Simulation summary

monoclinic ZrO2 (space group P21/c), Mn on Zr's site by r2SCAN => distance from the Mn atom to its nearest neighbour, O (charge +2) 1.74 Å, displacement of the Mn atom from the lattice site (charge +2) 0.31 Å, distance from the Mn atom to its nearest neighbour, O (charge +1) 1.85 Å, displacement of the Mn atom from the lattice site (charge +1) 0.34 Å
anatase titanium dioxide, substitutional manganese on the titanium site by DD-RSH-CAM => distance from the Mn atom to its nearest neighbour, O (charge +3) 1.84 Å, displacement of the Mn atom from the lattice site (charge +3) 0.06 Å, distance from the Mn atom to its nearest neighbour, O (charge +2) 1.82 Å, displacement of the Mn atom from the lattice site (charge +2) 0.10 Å, distance from the Mn atom to its nearest neighbour, O (charge +1) 1.83 Å, displacement of the Mn atom from the lattice site (charge +1) 0.10 Å
ZnInGaO4 (space group R3m), interstitial Mn by r2SCAN (remark: the guest may have taken a host atom's site; this charge state isn't settled) => distance from the Mn atom to its nearest neighbour, O (charge +5) 1.70 Å
B-Ta2O5 (space group C2/c), Mn on Ta's site by DD-RSH-CAM => distance from the Mn atom to its nearest neighbour, O (charge -1) 1.79 Å, displacement of the Mn atom from the lattice site (charge -1) 0.16 Å, distance from the Mn atom to its nearest neighbour, O (charge -2) 1.83 Å, displacement of the Mn atom from the lattice site (charge -2) 0.10 Å, distance from the Mn atom to its nearest neighbour, O (charge -3) 2.02 Å, displacement of the Mn atom from the lattice site (charge -3) 0.06 Å
wurtzite ZnO (space group P63mc), interstitial Mn by DD-RSH-CAM (remark: this charge state isn't settled) => distance from the Mn atom to its nearest neighbour, O (charge +3) 1.88 Å, distance from the Mn atom to its nearest neighbour, O (charge +2) 1.97 Å